First-principles data

Formula	System	Theory	Remark	Core-level C 1s binding-energy shift (relative to C bonded to 2 C and F in gaseous C4F6, after adding the adsorbate-free surface's work function) [eV]
bare Ir(111)	C atom (bonded to F and 2 C, and to Ir of the surface; one of 2 alike) of intact adsorbed hexafluorobutadiene, coverage 0.98 per nm²	PBEsol ΔSCF on r2SCAN+rVV10 geometries	not checked against measurements	-2.94